DFT results

formula; symmetry; functional; remark; result
Pb2Ba2SbSe2Br; I4/mmm; optB88-vdW; doubtful: the gap is so narrow that the bands may be inverted; mh* (harmonic average over directions) 0.344 m_e
Be4NaAs3; R-3m; DFT-PBEsol; -; "mh* (harmonic average over directions) 0.317 m_e; Hill-averaged shear modulus GH 41.96 GPa; modulus of elasticity (Hill average) 102.4 GPa; C11 156.4 GPa; C12 38.54 GPa"
Ca3AsF3; P21/m; GAM; doubtful; mh* (harmonic average over directions) 0.856 m_e
ZrTl2Br6; R-3; DFT (LDA); doubtful; mh* (harmonic average over directions) 0.748 m_e
InGaTeS2; Cmc21; r2SCAN+D3(BJ); -; "mh* (harmonic average over directions) 0.579 m_e; highest Gamma-point phonon wavenumber of the calculated cell 381.3 cm⁻¹; formation energy referenced to the Cmc21 phases of InGaTe3 and InGaS3 4.392 meV atom⁻¹"
GaNaSiO4; I-4; DFT (LDA); -; mh* (harmonic average over directions) 2.658 m_e
scandium niobate; C2/c; DFT-PBEsol; doubtful; mh* (harmonic average over directions) 2.259 m_e
Pt2TiO6; P-31m; DFT-PBEsol; doubtful; mh* (harmonic average over directions) 1.485 m_e
ZnLuPO; R-3m; SCAN+rVV10; -; mh* (harmonic average over directions) 0.355 m_e
Ba3MgO4; Pm-3m; vdW-DF2; -; "mh* (harmonic average over directions) 0.980 m_e; Hill-averaged shear modulus GH 42.30 GPa; modulus of elasticity (Hill average) 105.8 GPa; highest Gamma-point phonon wavenumber of the calculated cell 298.5 cm⁻¹; polycrystalline Poisson's ratio ν (Hill average) 0.251; longitudinal wave velocity of the polycrystalline aggregate 5.056 km s⁻¹"
CaK2GeO4; I-4; BEEF-vdW; doubtful; mh* (harmonic average over directions) 5.116 m_e
LuZnNO; Pmma; r2SCAN-L; -; mh* (harmonic average over directions) 0.732 m_e
Ga4SeS3Te2; Cm; DFT (LDA); -; "mh* (harmonic average over directions) 0.469 m_e; formation energy referenced to the I41md phases of Ga2Se2Te and Ga2S2Te 0.646 meV atom⁻¹"
Mg2CdHg4Se7; R3m; mTASK; -; mh* (harmonic average over directions) 0.225 m_e
GaIn2YN4; P3m1; MS0; -; mh* (harmonic average over directions) 0.553 m_e
InAlBP3; Cm; DFT-r2SCAN; -; "mh* (harmonic average over directions) 0.293 m_e; Hill-averaged shear modulus GH 59.59 GPa; modulus of elasticity (Hill average) 148.2 GPa; polycrystalline Poisson's ratio ν (Hill average) 0.244; Vickers hardness (empirical model) 8.999 GPa"
CuCNSe; P6_3mc; DFT-PBEsol; -; "mh* (harmonic average over directions) 0.515 m_e; Hill-averaged shear modulus GH 14.84 GPa; modulus of elasticity (Hill average) 40.33 GPa; C11 52.56 GPa; C12 31.91 GPa"
LuKPo2; P6_3/mmc; DFT-r2SCAN; -; mh* (harmonic average over directions) 0.292 m_e
NbAl2LiO6; R3; DFT-r2SCAN; -; mh* (harmonic average over directions) 2.298 m_e
Sn2TeSe5S; Cm; HSE06+D3(BJ); -; "mh* (harmonic average over directions) 0.431 m_e; Hill-averaged shear modulus GH 20.85 GPa; modulus of elasticity (Hill average) 52.81 GPa; highest Gamma-point phonon wavenumber of the calculated cell 293.4 cm⁻¹; formation energy referenced to the P-31m phases of Sn2TeS6 and Sn2TeSe6 1.816 meV atom⁻¹; polycrystalline Poisson's ratio ν (Hill average) 0.267"
HgCa2I4; R-3m; DFT (LDA); -; mh* (harmonic average over directions) 0.609 m_e
KLiHgTe2; I-4m2; DFT (LDA); -; mh* (harmonic average over directions) 0.129 m_e
Li2Rb2OBr2; I4/mmm; DFT-r2SCAN; doubtful; mh* (harmonic average over directions) 4.791 m_e
TlKRb2Cl4; P2/m; r2SCAN+SOC; doubtful; mh* (harmonic average over directions) 1.979 m_e